Simulation summary

compound  space group  theory  remark  average volume per atom [Å3/atom]
ScLaBiFeO$_6$  R3, #146  MACE-MPA-0 (machine-learned potential)  not the ground state  13.4
CaMg$_9$Fe$_2$  P6/mmm, #191  PBEsol  -  20.9
TiZrO4  P-421m  PBE  -  11.9
Cd$_4$Mg$_3$HgS$_4$Se$_4$  P3m1, #156  PET-OMat-S (machine-learned potential)  -  26.9